We ran DFT (r2SCAN) on the (001) face of BaY₃Ru (Pmma, No. 51) (19.9 Å thick film) and found that its average distance from each atom to its closest neighbor is 2.948 angstrom, its vertical distance between the film's topmost and bottommost nuclei is 18.62 angstrom and its shortest interatomic contact is 2.657 angstrom.